{"formula": "Ba₂AlTaO₆", "sg": "Fm-3m", "xc": "MACE-MPA-0 (machine-learned potential)", "E_f [eV per atom]": -3.14}